Cs2Al2P2S (C2/m, No. 12), (010) slab, 9.9 Å film by r2SCAN+rVV10+SOC → CBM depth below vacuum 1.78 eV
hafnium tin platinum selenide (HfSnPtSe6) (R3, No. 146), 2D sheet, 1 layer by r2SCAN+D3(BJ) → CBM depth below vacuum 4.81 eV
cobalt vanadium oxide (CoVO4) (Cmcm, No. 63), (100) slab, 8.1 Å film by r²SCAN → CBM depth below vacuum 6.04 eV
Sc3NO3 (P21/m, No. 11), (010) slab, 4.7 Å film by r2SCAN+D3(BJ)-ATM → CBM depth below vacuum 2.70 eV
rubidium lead oxide (Rb2PbO3) (Pnma, No. 62), (110) slab, 7.9 Å film by TASK → CBM depth below vacuum 1.26 eV
scandium gallium nitride (Sc4GaN5) (Immm, No. 71), (010) slab, 4.5 Å film by GGA-PBEsol → CBM depth below vacuum 2.89 eV
cesium lithium mercury fluoride (CsLiHgF6) (P312, No. 149), (11-20) slab, 8.2 Å film by GGA-PBEsol (remark: doubtful: the cells may differ in a second way, such as a distortion that only some of them made, so their differences needn't come from the stated change) → CBM depth below vacuum 7.33 eV
IrPTe (P21/c, No. 14), (001) slab, 12.1 Å film by N12-SX → CBM depth below vacuum 4.28 eV